Simulation summary

NaNbS2 (space group P6_3/mmc, #194), (11-20) in-plane biaxial strain of +3%, no out-of-plane cell relaxation / DFT (PBEsol) / average nearest-neighbour interatomic distance 2.598 Å / shortest Nb nearest-neighbour distance 2.501 Å / longest Nb bond length in the first coordination shell 2.524 Å
SrIrCd4 (space group Pmma), +1.5% biaxial strain in the (001) plane / PET-MAD-S 1.6 (machine-learned potential) / atomic volume 24 Å³ per atom
Al2PAs (space group P3m1), -2% biaxial strain in the (0001) plane / DFT (r2SCAN) / static εr 10
BaFe2S3 (space group Cmcm) / SCAN / density of electronic states g(E) within roughly 0.4 eV on either side of the Fermi level 0.429 states/eV per atom